| Crystal | System | Method | Remark | Result |
|---|---|---|---|---|
| gaseous Rh(hfac)(cod) | name: (1,5-cyclooctadiene)(hexafluoroacetylacetonato)rhodium | binary-encounter-Bethe (BEB) theory on G0W0 levels//ωB97X-D3(BJ) | not checked against measurements | electron-impact ionization rate coefficient (Maxwellian electrons, kT = 2 eV) 1.3e-15 m³/s; electron-impact ionization rate coefficient (Maxwellian electrons, kT = 3 eV) 9.1e-15 m³/s; electron-impact ionization rate coefficient (Maxwellian electrons, kT = 5 eV) 5.6e-14 m³/s; electron-impact ionization rate coefficient (Maxwellian electrons, kT = 10 eV) 2.9e-13 m³/s |
| gaseous AgCl(NH3) | name: amminechlorosilver | binary-encounter-Bethe (BEB) theory on G0W0 levels//ωB97X-D3(BJ) | not checked against measurements | electron-impact ionization rate coefficient (Maxwellian electrons, kT = 2 eV) 6.2e-16 m³/s; electron-impact ionization rate coefficient (Maxwellian electrons, kT = 3 eV) 4.2e-15 m³/s; electron-impact ionization rate coefficient (Maxwellian electrons, kT = 5 eV) 2.3e-14 m³/s; electron-impact ionization rate coefficient (Maxwellian electrons, kT = 10 eV) 1e-13 m³/s |
| gaseous Sn(OMe)4 | name: tetramethoxotin | binary-encounter-Bethe (BEB) theory on Hartree-Fock orbitals with an ωB97M-V threshold | not checked against measurements | electron-impact ionization rate coefficient (Maxwellian electrons, kT = 2 eV) 3.7e-16 m³/s |
| gaseous Ti(C5Me5)(OMe)3 | name: trimethoxo(pentamethylcyclopentadienyl)titanium | binary-encounter-Bethe (BEB) theory on G0W0 levels//ωB97X-D3(BJ) | not checked against measurements | electron-impact ionization rate coefficient (Maxwellian electrons, kT = 2 eV) 1.5e-15 m³/s; electron-impact ionization rate coefficient (Maxwellian electrons, kT = 3 eV) 1.1e-14 m³/s; electron-impact ionization rate coefficient (Maxwellian electrons, kT = 5 eV) 6.4e-14 m³/s; electron-impact ionization rate coefficient (Maxwellian electrons, kT = 10 eV) 3.2e-13 m³/s |
| gaseous GaCl2(OH) | name: dichloro(hydroxo)gallium | binary-encounter-Bethe (BEB) theory on G0W0 levels//ωB97X-D3(BJ) | not checked against measurements | electron-impact ionization rate coefficient (Maxwellian electrons, kT = 2 eV) 1.4e-16 m³/s; electron-impact ionization rate coefficient (Maxwellian electrons, kT = 3 eV) 1.6e-15 m³/s; electron-impact ionization rate coefficient (Maxwellian electrons, kT = 5 eV) 1.2e-14 m³/s; electron-impact ionization rate coefficient (Maxwellian electrons, kT = 10 eV) 7e-14 m³/s |
| gaseous NbS2 | name: niobium disulfide | binary-encounter-Bethe (BEB) theory on G0W0 levels//ωB97X-D3(BJ) | not checked against measurements | electron-impact ionization rate coefficient (Maxwellian electrons, kT = 2 eV) 1.1e-15 m³/s; electron-impact ionization rate coefficient (Maxwellian electrons, kT = 3 eV) 6.9e-15 m³/s; electron-impact ionization rate coefficient (Maxwellian electrons, kT = 5 eV) 3.5e-14 m³/s; electron-impact ionization rate coefficient (Maxwellian electrons, kT = 10 eV) 1.4e-13 m³/s |
| gaseous ZnH(iPr) | name: hydrido(isopropyl)zinc | binary-encounter-Bethe (BEB) theory on G0W0 levels//ωB97X-D3(BJ) | not checked against measurements | electron-impact ionization rate coefficient (Maxwellian electrons, kT = 2 eV) 3.4e-16 m³/s; electron-impact ionization rate coefficient (Maxwellian electrons, kT = 3 eV) 2.6e-15 m³/s; electron-impact ionization rate coefficient (Maxwellian electrons, kT = 5 eV) 1.7e-14 m³/s; electron-impact ionization rate coefficient (Maxwellian electrons, kT = 10 eV) 8.7e-14 m³/s |
| gaseous MgH(NMe2) | name: (dimethylamido)hydridomagnesium | binary-encounter-Bethe (BEB) theory on G0W0 levels//ωB97X-D3(BJ) | not checked against measurements | electron-impact ionization rate coefficient (Maxwellian electrons, kT = 2 eV) 6.8e-16 m³/s; electron-impact ionization rate coefficient (Maxwellian electrons, kT = 3 eV) 4.2e-15 m³/s; electron-impact ionization rate coefficient (Maxwellian electrons, kT = 5 eV) 2.2e-14 m³/s; electron-impact ionization rate coefficient (Maxwellian electrons, kT = 10 eV) 9.9e-14 m³/s |
| gaseous SiHMeCl2 | name: dichloro(methyl)silane | binary-encounter-Bethe (BEB) theory on G0W0 levels//ωB97X-D3(BJ) | not checked against measurements | electron-impact ionization rate coefficient (Maxwellian electrons, kT = 2 eV) 1.9e-16 m³/s; electron-impact ionization rate coefficient (Maxwellian electrons, kT = 3 eV) 2.1e-15 m³/s; electron-impact ionization rate coefficient (Maxwellian electrons, kT = 5 eV) 1.6e-14 m³/s; electron-impact ionization rate coefficient (Maxwellian electrons, kT = 10 eV) 9e-14 m³/s |
| gaseous HfCl2(NH2) | name: amidodichlorohafnium | binary-encounter-Bethe (BEB) theory on G0W0 levels//ωB97X-D3(BJ) | not checked against measurements | electron-impact ionization rate coefficient (Maxwellian electrons, kT = 2 eV) 6.9e-16 m³/s; electron-impact ionization rate coefficient (Maxwellian electrons, kT = 3 eV) 4.4e-15 m³/s; electron-impact ionization rate coefficient (Maxwellian electrons, kT = 5 eV) 2.4e-14 m³/s; electron-impact ionization rate coefficient (Maxwellian electrons, kT = 10 eV) 1.1e-13 m³/s |
| gaseous As(OMe)2 | name: dimethoxoarsenic | binary-encounter-Bethe (BEB) theory on G0W0 levels//ωB97X-D3(BJ) | not checked against measurements | electron-impact ionization rate coefficient (Maxwellian electrons, kT = 2 eV) 4.3e-16 m³/s; electron-impact ionization rate coefficient (Maxwellian electrons, kT = 3 eV) 3e-15 m³/s; electron-impact ionization rate coefficient (Maxwellian electrons, kT = 5 eV) 1.8e-14 m³/s; electron-impact ionization rate coefficient (Maxwellian electrons, kT = 10 eV) 9.1e-14 m³/s |
| gaseous WHF5 | name: pentafluorohydridotungsten | binary-encounter-Bethe (BEB) theory on G0W0 levels//ωB97X-D3(BJ) | not checked against measurements | electron-impact ionization rate coefficient (Maxwellian electrons, kT = 2 eV) 2.9e-17 m³/s; electron-impact ionization rate coefficient (Maxwellian electrons, kT = 3 eV) 4.7e-16 m³/s; electron-impact ionization rate coefficient (Maxwellian electrons, kT = 5 eV) 5.4e-15 m³/s; electron-impact ionization rate coefficient (Maxwellian electrons, kT = 10 eV) 4.3e-14 m³/s |
| gaseous RuMeCl3 | name: trichloro(methyl)ruthenium | binary-encounter-Bethe (BEB) theory on G0W0 levels//ωB97X-D3(BJ) | not checked against measurements; a ground state's spin is unsure | electron-impact ionization rate coefficient (Maxwellian electrons, kT = 2 eV) 4.6e-16 m³/s; electron-impact ionization rate coefficient (Maxwellian electrons, kT = 3 eV) 4e-15 m³/s; electron-impact ionization rate coefficient (Maxwellian electrons, kT = 5 eV) 2.6e-14 m³/s; electron-impact ionization rate coefficient (Maxwellian electrons, kT = 10 eV) 1.4e-13 m³/s |
| gaseous BHBr2 | name: dibromoborane | binary-encounter-Bethe (BEB) theory on G0W0 levels//ωB97X-D3(BJ) | not checked against measurements | electron-impact ionization rate coefficient (Maxwellian electrons, kT = 2 eV) 2.6e-16 m³/s; electron-impact ionization rate coefficient (Maxwellian electrons, kT = 3 eV) 2.4e-15 m³/s; electron-impact ionization rate coefficient (Maxwellian electrons, kT = 5 eV) 1.6e-14 m³/s; electron-impact ionization rate coefficient (Maxwellian electrons, kT = 10 eV) 8.1e-14 m³/s |
| gaseous InEt2 | name: diethylindium | binary-encounter-Bethe (BEB) theory on G0W0 levels//ωB97X-D3(BJ) | not checked against measurements | electron-impact ionization rate coefficient (Maxwellian electrons, kT = 2 eV) 1.1e-15 m³/s; electron-impact ionization rate coefficient (Maxwellian electrons, kT = 3 eV) 6e-15 m³/s; electron-impact ionization rate coefficient (Maxwellian electrons, kT = 5 eV) 3e-14 m³/s; electron-impact ionization rate coefficient (Maxwellian electrons, kT = 10 eV) 1.4e-13 m³/s |
| gaseous Si(OMe)3(acac) | name: (acetylacetonato)trimethoxysilane | binary-encounter-Bethe (BEB) theory on Hartree-Fock orbitals with an ωB97M-V threshold | not checked against measurements | electron-impact ionization rate coefficient (Maxwellian electrons, kT = 2 eV) 4.2e-16 m³/s; electron-impact ionization rate coefficient (Maxwellian electrons, kT = 3 eV) 3.7e-15 m³/s; electron-impact ionization rate coefficient (Maxwellian electrons, kT = 5 eV) 2.8e-14 m³/s; electron-impact ionization rate coefficient (Maxwellian electrons, kT = 10 eV) 1.6e-13 m³/s |